First-principles data

Task: estimate the r2SCAN+rVV10 result for Hf(NEtMe)4 adsorbed on bare Ir(111) (coverage 0.63 per nm², intact).
Answer: shortest bond from adsorbate Hf to surface Ir 2.87 Å, shortest bond from adsorbate N to surface Ir 2.13 Å, largest Hf-N bond length change upon adsorption 0.326 Å, largest C-N bond length change upon adsorption 0.038 Å and largest C-H bond length change upon adsorption 0.018 Å